Simulation summary

| compound | space group | method | remark | ΔE_mix vs. I4mm AgCu2Al4 and I4mm AgCu2In4 [meV per atom] |
|---|---|---|---|---|
| orthorhombic AgAl2Cu2In2 | Amm2 | r2SCAN+D4 | doubtful: the cell and its end members may not have kept one structure | 80.25 |